Computed values

| Crystal | Symmetry | Functional | Remark | Alloy formation enthalpy from the R3c parent compounds YInSe3 and YInS3 [meV atom⁻¹] |
|---|---|---|---|---|
| Y2In2Se3S3 | P1 | LDA | doubtful: it includes the strain energy of another functional's geometry | 4.842 |